Calculated properties

organosilicate glass (SiCOH) with two methyl groups to three Si (modelled as Si27C18O45H54), reaction Si-O + NH3 → Si-NH2 + H-O of one molecule with one Si-O bond, at one 1.61 Å bond picked as typical, with the attacked Si bonded to 4 O, and the leaving O to 2 Si at an angle of 139° to the bond, with the molecule beside it, before it reacts | r2SCAN+rVV10 (remark: the glass is a bond-switching model) | QTAIM charge of the attacked Si center: 3.26 e | atoms-in-molecules (AIM) net charge of the leaving oxygen: -1.63 e | Bader charge of the molecule-derived N: -1.18 e | Bader charge of the transferred hydrogen: 0.41 e
amorphous Si₃₆N₂₂C₂₈H₅₄ (SiCN:H, [H] = 39 at.%), reaction Si-CH3 + H2S → Si-SH + CH4 of one molecule with one Si-CH3 bond, at the transition state for a single 1.87 Å bond selected for its low TS energy, attacked Si coordinated by 1 N and 3 C, leaving C by 3 H and 1 Si at 111°, 111° and 112° to that bond | r2SCAN+rVV10 (remark: the glass is a bond-switching model; the highest of 2 saddles; a higher saddle may lie on the way) | QTAIM charge of the attacked Si center: 2.81 e | atoms-in-molecules (AIM) net charge of the leaving carbon: -0.50 e | Bader charge of the molecule-derived S: -0.53 e | Bader charge of the transferred hydrogen: 0.24 e